First-principles data

compound; symmetry; system; functional; remark; result
the reactant complex of the gas-phase ligand exchange Al(CH3)2Cl + Al(C2H5)3 → Al(C2H5)(CH3)Cl + Al(C2H5)2(CH3); -; singlet; PW6B95-D3(BJ)//ωB97X-D3(BJ); not checked against measurements; ΔH_298 with respect to the isolated reactants -110.9 kJ mol⁻¹
polar orthorhombic (Pca21) HfO2 with Gd on 6.25% of the cation sites and compensating vacancies on 1.56% of the O sites; -; (001) film at +1% biaxial strain, one quasi-random Hf30Gd2O63 cell; r2SCAN+rVV10; -; "average Born effective charge of Gd 4.01 e; average Born effective charge of Hf 5.17 e; average Born effective charge of O -2.59 e"
NiSi; Pnma; MnP-type structure, axes b < a < c, in shear on (101) along [010], other stresses relaxed; r²SCAN; -; "volumetric strain at a shear strain of 1.4% 0.0 %; volumetric strain at a shear strain of 3.5% 0.2 %; volumetric strain at a shear strain of 7% 0.6 %; volumetric strain at a shear strain of 8.8% 0.8 %; volumetric strain at a shear strain of 10.5% 1.2 %; volumetric strain at a shear strain of 11.4% 1.4 %"
amorphous Al2O3 surface bearing 7.2 OH groups per nm²; -; (cyclopentadienyl)trimethoxohafnium adsorbed, cell footprint 1.11 nm²; ωB97M-V//r2SCAN+rVV10; "not checked against measurements; one patch of a glass that a learned potential made; the slab has a lower form"; adsorption energy for molecular (undissociated) adsorption, negative if favorable -2.10 eV